Calculated properties

Calculations on cubic TiVMnFe (F-43m, #216) with r²SCAN yield a mean atomic volume of 13.3 Å^3/atom.
Calculations on orthorhombic Sr2Sc2O5 (Ima2, #46) with HSE06 yield a mean atomic volume of 14.8 Å^3/atom.
With r²SCAN, we obtain for Sc2FeIr (Fm-3m) a mean atomic volume of 16.6 Å^3/atom.
With r²SCAN, we obtain for rhombohedral PdHf8Ge3AsTe8 (R-3m, #166) a mean atomic volume of 24.9 Å^3/atom.
Calculations on triclinic Na7Cu2Ag2TlAs4 (P1, #1) with r²SCAN+rVV10 yield a mean atomic volume of 21.7 Å^3/atom.
Calculations on Nb9Se16 (P-3m1) with vdW-DF-cx yield a mean atomic volume of 20.7 Å^3/atom.
With r²SCAN, we obtain for orthorhombic Er2Sn2SiTe (Cmcm, #63) a mean atomic volume of 25.0 Å^3/atom.
Calculations on orthorhombic ZnInSbTe (Pmn2_1, #31) with r²SCAN+rVV10 yield a mean atomic volume of 31.4 Å^3/atom.